Simulation summary

Task: estimate the DFT-r2SCAN result for an In atom (bonded to 5 O; 3.57 Å from the defect) at an O vacancy holding one H (charge -1; as H on metal; the missing O was bonded to 3 In and 1 Zn; nearest metals In at 2.1 Å, Zn at 2.3 Å, In at 2.4 Å, In at 2.4 Å and In at 3.1 Å) in non-crystalline In–Ga–Zn oxide with [In]:[Ga]:[Zn] = 1:3:6 (remark: such values missed their lab check, which had only other elements; a learned potential made the glass; it may ionize in a larger cell; metals trap two of the electrons, and in HSE06 such forms are almost never as stable as charge +1).
Answer: ¹¹⁵In C_Q -142 MHz and quadrupole asymmetry parameter η 0.77